{"formula": "In₄LaCa₃", "sg": "R-3m, #166", "xc": "DFT (r2SCAN)", "r2SCAN electron-phonon resistivity at 300 K in the lowest-resistivity direction, including any SOC correction [μΩ cm]": 34.17}
{"formula": "Rb3CuO2", "sg": "P21/c", "case": "(110) surface", "xc": "DFT (r2SCAN)", "surface energy γ [J m-2]": 0.32}
{"formula": "Pd₂LaGe₂", "sg": "I4/mmm, #139", "xc": "DFT (r2SCAN)", "E_f [eV per atom]": -0.89}
{"formula": "wurtz-stannite SnCdLi₂S₄", "xc": "DFT (r2SCAN)", "remark": "without LO-TO splitting", "ω_max(Γ) [cm^-1]": 397}